First-principles data

| Compound | Space group | Case | Method | Remark | Result |
|---|---|---|---|---|---|
| Sb$_{2}$S$_{3}$ | R$\bar{3}$m | neutral sulfur antisite on the antimony site (S$_{Sb}$), +1.5% biaxial strain in the (0001) plane, 35-atom supercell | LDA | doubtful: the moment doesn't fit the electron count, so bands are partly filled on this k-mesh | net spin moment of the cell 0.896 μB; largest spin moment on one atom 0.191 μB |
| Ga$_{3}$In$_{2}$P$_{3}$As$_{2}$ | Cm | neutral phosphorus vacancy (V$_{P}$) (next to 1 Ga and 3 In), cell size N$_{atoms}$ = 30 | LDA | doubtful | net spin moment of the cell 0.000 μB; largest spin moment on one atom 0.000 μB |
| tausonite (TiSrO$_{3}$) | - | neutral strontium vacancy (V$_{Sr}$), cell size N$_{atoms}$ = 40 | PBE | doubtful | net spin moment of the cell 0.029 μB |
| Ga$_{3}$PAsSb | P3m1 | silicon substituting for gallium (Si$_{Ga}$) (next to 1 As and 3 P), 1 out of 12 | LDA | doubtful | net spin moment of the cell 0.000 μB; largest spin moment on one atom 0.000 μB |
| wurtzite InN | P63mc | neutral In vacancy, 36-atom cell | LDA | doubtful: the moment doesn't fit the electron count, so bands are partly filled on this k-mesh | net spin moment of the cell 2.555 μB; largest spin moment on one atom 0.408 μB |
| AlScO$_{3}$ perovskite | - | arsenic substituting for oxygen (As$_{O}$) (site 1 of 2), doped with 4.17% arsenic | PBE | doubtful | net spin moment of the cell 0.999 μB |
| GeSi5N8 | I-4 | neutral Si vacancy (site 2 of 2), 28-atom cell | r2SCAN | - | net spin moment of the cell 4 μB; largest spin moment on one atom 0.501 μB |
| GaAlB$_{4}$N$_{6}$ | Pm | silicon substituting for boron (Si$_{B}$) (site 1 of 4), 1 out of 8 | r2SCAN | - | net spin moment of the cell 0.999 μB; largest spin moment on one atom 0.077 μB |
| Pd$_{2}$Eu | Fd$\bar{3}$m | nickel substituting for palladium (Ni$_{Pd}$), doped with 25% nickel | PBEsol | - | net spin moment of the cell 13.82 μB; largest spin moment on one atom 6.542 μB |
| Sn$_{3}$Ge$_{2}$SiN$_{8}$ | Imm2 | gallium substituting for germanium (Ga$_{Ge}$), 1 out of 4 | MS2 | doubtful | net spin moment of the cell 0.919 μB |
| H2Cd2O2BrCl | P3m1 | S substituting for Br, 25% S | HSE06 | doubtful | net spin moment of the cell 1 μB; largest spin moment on one atom 0.538 μB |
| ordered Si$_{0.5}$Ge$_{2.5}$N$_{4}$ | Pm | boron substituting for germanium (B$_{Ge}$) (site 3 of 5), 1 out of 10 | r2SCAN | doubtful | net spin moment of the cell 0.188 μB; largest spin moment on one atom 0.182 μB |
| GeSi$_{2}$N$_{4}$ | Imma | neutral germanium vacancy (V$_{Ge}$), cell size N$_{atoms}$ = 28 | rSCAN | - | net spin moment of the cell 4 μB; largest spin moment on one atom 0.448 μB |
| BiScSTe2 | - | Zn substituting for Sc in a sheet, 25% Zn | LAK | doubtful: the moment doesn't fit the electron count, so bands are partly filled on this k-mesh | net spin moment of the cell 0.556 μB; largest spin moment on one atom 0.087 μB |
| FeCuBaYO$_{5}$ | P4mm | nitrogen substituting for oxygen (N$_{O}$) (5-fold site), doped with 5% nitrogen | PBEsol | - | net spin moment of the cell 16.67 μB; largest spin moment on one atom 3.134 μB |
| ordered AlSe$_{0.5}$S$_{0.5}$ | - | cadmium substituting for aluminum (Cd$_{Al}$) (next to 1 Al and 3 S) in a sheet, doped with 4.17% cadmium | RPBE | - | net spin moment of the cell 1 μB; largest spin moment on one atom 0.087 μB |
| α-cadmium sulphate | - | Ag substituting for Cd (AgCd), 1/4 substitution | PBE | doubtful | net spin moment of the cell 0.333 μB; largest spin moment on one atom 0.144 μB |
| GaTe | - | arsenic substituting for tellurium (As$_{Te}$) in a sheet, 1 out of 18 | HSE06 | doubtful | net spin moment of the cell 1 μB |
| MnNaO$_{2}$ | P2/c | neutral oxygen self-interstitial (O$_{i}$), cell size N$_{atoms}$ = 32 | PBE | - | net spin moment of the cell 0.000 μB; largest spin moment on one atom 3.047 μB |
| W$_{2}$Nb$_{2}$S$_{5}$Se$_{3}$ | P3m1 | vanadium substituting for tungsten (next to 3 S and 3 Se), doped with 25% vanadium | HSE06 | - | net spin moment of the cell 2.914 μB; largest spin moment on one atom 1.102 μB |
| InAl5N6 | P3m1 | C substituting for N (site 4 of 6), 16.7% C | HSE06 | doubtful | net spin moment of the cell 0.120 μB; largest spin moment on one atom 0.067 μB |
| Sn$_{4}$ZnMgO$_{10}$ | Amm2 | nitrogen substituting for oxygen (N$_{O}$) (next to 3 Sn and 1 Zn), doped with 5% nitrogen | WC | - | net spin moment of the cell 1 μB; largest spin moment on one atom 0.661 μB |
| BN | - | Ge substituting for B in a sheet, 1 in 16 | r2SCAN+rVV10 | - | net spin moment of the cell 1 μB; largest spin moment on one atom 0.314 μB |
| AlSb | - | neutral aluminum vacancy (V$_{Al}$), cell size N$_{atoms}$ = 32 | PBEsol | doubtful: the moment doesn't fit the electron count, so bands are partly filled on this k-mesh | net spin moment of the cell 1.853 μB; largest spin moment on one atom 0.114 μB |